With DFT (r2SCAN), we obtain for the (110) surface of InGa7O12 (P-1) an E_surf of 0.6 J m-2.